Calculations on the (100) surface of In2AlP3 in I-4m2 (8.1 Å film) with GGA-PBEsol yield a theoretical bandgap of 1.19 eV.